Simulation summary

crystal	case	method	remark	lg of the substrate-to-substrate uptake rate ratio, Cu(111) divided by SiOCH, T = 150 °C	lg of the substrate-to-substrate uptake rate ratio, Cu(111) divided by SiOCH, T = 250 °C	lg of the substrate-to-substrate uptake rate ratio, Cu(111) divided by SiOCH, T = 350 °C
bare Cu(111) versus methylated amorphous SiO2 (a model of SiOCH), with 2.8 Si-CH3 and 1.4 OH per nm²	initial uptake of bis(N,N'-diisopropylacetamidinato)cobalt with no inhibitor, precursor at 10 Pa	transition-state theory on optB88-vdW//r²SCAN+rVV10 (no better than guessing on published processes)	r2SCAN+rVV10 missed its lab check on sticking probabilities; first steps on ideal surfaces, not a film's selectivity; one patch of a glass that a learned potential made; the slab may have a lower form; this approach missed its lab check on selectivity; uptake on Cu(111) may be too high	0.0	-0.1	-1.1